Calculated properties

ordered Sn0.5Si0.125Ge0.375 in Pm, Si_Ge^0 (next to 1 Si and 3 Sn), calculated in a cell of 32 atoms by HISS+SOC → theoretical energy gap between occupied and unoccupied states 0.131 eV
LaPSe in Pnma by LDA → theoretical energy gap between occupied and unoccupied states 0.000 eV